Calculated properties

[r²SCAN] RuTbB2(100) (Pnma), Ru termination above 2 B: isotropic surface stress f (tensile positive) = 0.3 N/m
[r²SCAN] praseodymium monoxide(100) (Fm-3m), PrO termination above PrO: isotropic surface stress f (tensile positive) = 2.3 N/m
[r²SCAN] B2 ScMg (Pm-3m), (111) surface, ending in half a plane of Sc over Mg: isotropic surface stress f (tensile positive) = 0.3 N/m
[r²SCAN+rVV10] ScYTe3(001) (P2_1/m), Te termination above Y: isotropic surface stress f (tensile positive) = 0.3 N/m
[r²SCAN] SnAuPr(0001) (P6_3/mmc), a half layer of Pr termination above AuSn: isotropic surface stress f (tensile positive) = -0.1 N/m
[r²SCAN] holmium hexaboride(111) (Pm-3m), 3 B termination above Ho: isotropic surface stress f (tensile positive) = 0.8 N/m
[r²SCAN] AgMg2Sc2(103) (I4/mmm), a half layer of Ag termination above Sc: isotropic surface stress f (tensile positive) = 0.7 N/m
[r²SCAN+rVV10] cesium tetrachloroaurate(001) (C2/c), a half layer of Cs termination above Cl: isotropic surface stress f (tensile positive) = -0.1 N/m
[r²SCAN] ZrHf2Mg3N6(111) (C2/m), MgHfN2 termination above MgZrN2: isotropic surface stress f (tensile positive) = 0.4 N/m
[r²SCAN] TaZr2C2(010) (C2/c), a half layer of Zr termination above a half layer of Zr and ZrC2: isotropic surface stress f (tensile positive) = 0.3 N/m
[r²SCAN] Mg5In2 (Ibam), (021) surface, ending in Mg over Mg and MgIn2: isotropic surface stress f (tensile positive) = 0.9 N/m
[r²SCAN] Ti2Si(100) (I4/mcm), Ti termination above Si: isotropic surface stress f (tensile positive) = 0.1 N/m